DFT results

Q: What does PBE+D3(BJ) give for SeS2 (space group C2) (ordering with P1 symmetry, 33% of pairs unlike)?
A: The energy per atom referenced to the C2-ordered phase with 67% unlike pairs is -11.02 meV per atom.